How well do first-principles methods describe UN (Fm-3m)?

### Band gap
| source | value | notes |
|---|---|---|
| experiment | 0 eV | a metal, no gap |
| HISS | 0.00 eV | calculated |
| MS-B86bl | 0.00 eV | calculated |
| r2SCAN | 0.00 eV | calculated |
| HSE06 | 0.00 eV | calculated |
| PBE | 0.00 eV | calculated |
| PBEsol+SOC | 0.00 eV | calculated |
| LDA | 0.00 eV | calculated |
| LDA (VWN) | 0.00 eV | calculated |
| PBEsol | 0.00 eV | calculated |